Simulation summary

## β-indium(II) selenide, +1% uniaxial strain along [11-20]
r2SCAN+D4 results
elastic strain energy: 0.543 meV atom⁻¹
applied uniaxial stress (σ > 0 for tension): 0.571 GPa